[harmonic transition-state theory on RPBE//rev-vdW-DF2] reaction Mo(CH2CHCH2)Cp(CO)2* → Mo(CH2CHCH)Cp(CO)2* + H* on Mo(110) precovered with 1.1 (Cp) per nm², supercell area of 1.75 nm² (remark: may be too fast, as any rise to the separated fragments isn't counted): base-10 logarithm of the reaction probability per incident gas molecule at 300 °C, if not blocked by the layer = 0.0
[harmonic transition-state theory on r2SCAN+rVV10//rev-vdW-DF2] HI(a) → H(a) + I(a) on the (0001) face of ruthenium precovered with iodine at 5.9 atoms/nm², supercell area of 1.02 nm² (remark: the same calculation in rev-vdW-DF2 missed its lab check on clean surfaces' barriers; any barrier to entering the layer is left out; the saddle is mainly another motion than the bond's breaking): base-10 logarithm of the reaction probability per incident gas molecule at 300 °C, if not blocked by the layer = 0.0
[harmonic transition-state theory on optB88-vdW//rev-vdW-DF2] the reaction Rh(C2H4)2(Cp)* → Rh(C2H4)(Cp)* + C2H4* on Rh(111) precovered with 10.2 O per nm², 1.57 nm² cell (remark: the same calculation in rev-vdW-DF2 missed its lab check on clean surfaces' barriers; any barrier to entering the layer is left out; may be too fast, as any rise to the separated fragments isn't counted): base-10 logarithm of the reaction probability per incident gas molecule at 300 °C, if not blocked by the layer = 0.0